First-principles data

## NaCl (common salt), (110) facet, 18.1 Å film
PBE+rVV10L results
calculated Eg (direct): 4.231 eV
lab value: bulk NaCl (Fm-3m): band gap = 8.6 eV (298 K)

## strontianite (SrCO3) in Pnma
PBEsol+D3(BJ) results
calculated Eg (direct): 4.389 eV

## Fe3CoPdNi in Amm2, (010) surface, 3.6 Å film
DFT (PBEsol) results
workfunction: 4.70 eV

## rhombohedral NaLiTa2O6 in R3, #146
DFT (PBEsol) results
average electronic part of the relative permittivity: 5.115
orientationally averaged refractive index in the long-wavelength limit: 2.262
birefringence (ne − no): 0.011

## orthorhombic molybdenum nickel boride, (010) facet, 6.7 Å film
DFT (PBE) results
remark: doubtful: it includes the strain energy of another functional's geometry
surface energy: 2.97 J/m²

## cubic AuPdZn2 in Fm-3m, #225, (110) facet, 8.8 Å film
DFT (PBE) results
average nearest-neighbor distance ⟨dNN⟩: 2.649 Å
distance between the top and bottom atomic planes of the slab: 6.720 Å
minimum nearest-neighbour distance: 2.581 Å

## W, (001) film, about 14 Å thick, with Ti for the outermost W
DFT (PBE) results
average nearest-neighbor distance ⟨dNN⟩: 2.730 Å
distance between the outermost atomic planes: 12.56 Å
distance from a substituent to the closest unsubstituted atom of the slab: 2.708 Å

## cinnabar cadmium(II) telluride in P3121, #152, (10-10) facet, 9.1 Å film
PBE+D3(BJ) results
ionisation energy: 4.98 eV
lab value: CdTe (F-43m): ionisation energy = 5.9 eV (photoemission threshold)